Fe4CoNiPd2Al8 (I4/mmm), element: Al, hole: whole
functional: r2SCAN, with a whole hole
cross-section σ at the first aluminum K-edge NEXAFS peak with a full 1s hole: 0.241 Mb